Calculated properties

[DFT-r2SCAN] In2AlN3 (Cmc21): mass density = 6.08 g/cm3, signed distance to the hull of all other phases (positive above) = 12 meV atom⁻¹, cohesive energy per atom = 4.39 eV atom⁻¹
[DFT-r2SCAN] GdNi2Ga (Pmma): bulk elastic modulus = 104 GPa
[DFT-r2SCAN] Zr5PS4 (Immm, #71): mean atomic volume = 18 Å3/atom
[DFT-r2SCAN] SrBiO2Cl (Cmcm, #63): total magnetic moment per atom = 0.0 μB per atom
[r2SCANh] La2Zr2O7 pyrochlore: total magnetic moment per atom = 0.0 μB per atom
[DFT-r2SCAN] CaRuO4 (P-1, #2), (001) surface: E_surf = 0.5 J/m²
[r2SCAN+rVV10] Sc2Si (Pnma): mean atomic volume = 20 Å3/atom
[DFT-r2SCAN] Ca5Al9 (R-3m, #166): heat of formation = -0.3 eV atom⁻¹
[DFT-r2SCAN] Al2Se3 (Cc, #9): mass density = 3.81 g/cm3, signed distance to the hull of all other phases (positive above) = -44 meV atom⁻¹, cohesive energy per atom = 3.96 eV atom⁻¹; vs experiment: density 3.91 g/cm³ (monoclinic); Al2Se3 (phase not stated): cohesive energy 3.93 eV per atom (heats of formation)
[DFT-r2SCAN] LiIr2O6 (P42/mnm, #136): mean atomic volume = 10 Å3/atom
[HSE06+D3] Cu2CdSnSe3S (Cm, #8): heat of formation = -0.5 eV atom⁻¹
[r2SCAN+rVV10] AgCuHgSnS4 (I-4): mean atomic volume = 23 Å3/atom
[r2SCAN+D4] BiScTe3 (R3m, #160): computed min. direct gap = 1.28 eV
[OFR2] γ′-TaCo3: heat of formation = -0.2 eV atom⁻¹
[DFT-r2SCAN] Pr5Co19B6 (P6/mmm, #191), (0001) surface: E_surf = 1.9 J/m²
[r2SCAN+rVV10] MgV8O20 (Pm): mass density = 3.53 g/cm3, signed distance to the hull of all other phases (positive above) = 45 meV atom⁻¹, cohesive energy per atom = 5.95 eV atom⁻¹, electronic density of states at the Fermi level N(E_F) = 0.24 per eV per atom
[r2SCAN+U+rVV10] CoC4H2O4·3H2O (P-1): modulus of elasticity in shear = 14 GPa, elastic modulus (E) = 37 GPa
[derived from DFT (r2SCAN)] osarsite (OsAsS) (P21/c, #14): E_g (r2SCAN starting point of G0W0) = 1.27 eV
[an optimally tuned hybrid] geikielite (MgTiO3) (R-3, #148): computed band gap = 6.0 eV; vs experiment: band gap 3.7 eV (geikielite)
[DFT-HSE06] Na2CN2 (C2/m, #12): computed band gap = 4.5 eV
[DFT-r2SCAN] Mn3Al5 (I4/mmm, #139), (112) surface: workfunction = 4.2 eV
[AFQMC on cohesion (against r2SCAN)] triclinic CaGe2O5: AFQMC correction to the cohesive energy = -0.01 eV atom⁻¹
[r2SCAN+U] spinel Ni2GeO4: total magnetic moment per atom = 0.0 μB per atom
[diffusion Monte Carlo on cohesion (with LDA's fixed nodes)] Ca2Si5N8 (Cc, #9): DMC cohesive energy = 5.81 eV atom⁻¹
[DFT-r2SCAN] Zn2SeS (R3m): modulus of elasticity in shear = 33 GPa, elastic modulus (E) = 85 GPa
[the RPA on the spins' coupling (on r2SCAN+U's orbitals)] RbLiFe2Si4O12 (C2, #5): E_AFM − E_FM (RPA) = -10 meV per magnetic atom
[r2SCAN+rVV10] ordered In0.75Al0.25Bi (P-43m, #215): mass density = 7.56 g/cm3, signed distance to the hull of all other phases (positive above) = 88 meV atom⁻¹, cohesive energy per atom = 2.68 eV atom⁻¹, electronic density of states at the Fermi level N(E_F) = 0.26 per eV per atom
[r2SCAN+rVV10] LiMgSbO4 (P4122, #91), (001) surface (remark: may be polar): E_surf = 1.6 J/m²
[r2SCAN+rVV10] Ba3P2Se8 (P21/c, #14): bulk elastic modulus = 33 GPa
[DFT-r2SCAN] cubic ZrV2O7 (Pa-3, #205), (100) surface: E_surf = 0.5 J/m²
[DFT-HSE06] NbV3O8 (P2/m, #10): computed min. direct gap = 1.93 eV, mass density = 4.96 g/cm3, signed distance to the hull of all other phases (positive above) = 28 meV atom⁻¹
[DFT-r2SCAN] titanite-type CaAlSiO4F: bulk elastic modulus = 140 GPa